Calculated properties

[DFT (PBEsol)] wurtzite-structure GaN with 33.3% of its cation sites occupied by Sb, 0 GPa, Ga32Sb16N48 quasirandom supercell, single configuration, one polar domain (remark: not checked against measurements; functionals disagree widely): 33 component of the piezoelectric stress tensor e = -0.92 C/m²